Simulation summary

We ran r²SCAN+DMFT at 600 K with a fixed double counting on Ti4Mo in I4/m (double counting: fixed, bands: r2scan, kelvin: 600) and found that its magnetic-ion contribution to the states at the poorer edge of the DMFT gap (0 if there is no gap or a wide band sets it) is 0.00 %.